First-principles data

| compound | space group | case | method | remark | result |
|---|---|---|---|---|---|
| Cs2K2HgAs2 | R-3m | V_Cs^0, pure-element reservoirs, 28-atom supercell | PET-OMat-S+D3(BJ) (machine-learned potential) | - | ΔE_f 1.45 eV |
| Hf6In2N | Fm-3m | - | rMS-RPBEl | - | electronic density of states near the Fermi level (within about 0.4 eV) 0.774 states/eV per atom |
| AgZn4 | I4/m | (110) surface, 13.0 Å film | DFT-PBEsol | - | electronic density of states near the Fermi level (within about 0.2 eV) 0.323 states/eV per atom |
| SnTiO3 | P-1 | Ga_Ti, site fraction 1/6 | MS-B86bl | doubtful: it includes the strain energy of another functional's geometry | substitution energy 5.01 eV |
| AgAuPdSn | F-43m | - | DFT (r2SCAN) | - | cell parameter a 6.572 Å; density ρ 12.40 g/cc; ⟨d_NN⟩ 2.846 Å; shortest nearest-neighbor distance 2.846 Å |
| TaV5W6 | Immm | (001)-oriented surface, 13.0 Å thin film | r²SCAN+SOC | - | electronic density of states near the Fermi level (within about 0.2 eV) 0.865 states/eV per atom |
| ordered In0.2Al0.8As0.5Sb0.5 | P1 | P_As (site 2 of 5), site fraction 1/10 | DFT (r2SCAN) | - | cell parameter a 4.240 Å; unit-cell parameter b 7.354 Å; c-axis length 17.49 Å; mean distance between the dopant and its 4 nearest neighbours 2.454 Å; change in average atomic volume -0.536 % |
| Ga3Al2N2As3 | Cm | neutral As interstitial, 40-atom cell | DFT-PBEsol | doubtful: the moment doesn't fit the electron count, so bands are partly filled on this k-mesh | M_tot per cell 0.852 μB; largest local magnetic moment (spin contribution) 0.117 μB |
| Nb5Ru6Pt | Immm | (001)-oriented surface, 19.0 Å thin film | r²SCAN+SOC | doubtful: it includes the strain energy of another functional's geometry | surface energy σ 2.62 J m⁻² |
| ScHfZn2 | Fm-3m | (110)-oriented surface, 6.9 Å thin film | HISS | doubtful: it includes the strain energy of another functional's geometry | surface energy σ 1.69 J m⁻² |
| Au4Ag7Sb | C2/m | V_Ag^0 (site 3 of 4), 36-atom simulation cell | DFT-PBEsol | - | electronic density of states near the Fermi level (within about 0.4 eV) 0.270 states/eV per atom |
| Sc2Pd3Al | P-3m1 | Al_Pd^0 (next to 1 Al, 6 Pd and 7 Sc), 48-atom simulation cell | DFT-PBEsol | - | electronic density of states near the Fermi level (within about 0.4 eV) 0.545 states/eV per atom |
| MoAl5 | C2/c | - | HSE12 | - | electronic density of states near the Fermi level (within about 0.4 eV) 0.205 states/eV per atom |
| ordered Ga0.8Al0.2P0.2Sb0.8 | Imm2 | (100)-oriented surface, 6.4 Å thin film | PET-OMAD-S (machine-learned potential) | - | surface energy σ 0.59 J m⁻² |
| Y2Cu3Si | Fmmm | V_Si^0, 36-atom simulation cell | DFT (r2SCAN) | - | electronic density of states near the Fermi level (within about 0.4 eV) 0.585 states/eV per atom |
| Ge2ZrSnS2Se6 | P1 | - | hybrid DFT (HSE06) | - | calculated energy gap 0.69 eV |